First-principles data

* amorphous InGaZnO4 (quenching rate = 3 K/ps) with one O atom replaced by Cl, on the oxygen site formerly bound to zinc at 2.02 and 2.10 Å and to indium at 2.07 and 2.12 Å: HISS (remark: a learned potential made the glass; not checked against measurements; one site in one model; includes a lasting rearrangement of the glass) reaction energy for filling the oxygen vacancy with ½Cl2 (charge state 0 → +1, Fermi level at the CBM, negative if favorable) -1.38 eV, reaction energy for filling the oxygen vacancy with ½Cl2 (charge state +2 → +1, Fermi level at the CBM, negative if favorable) -2.48 eV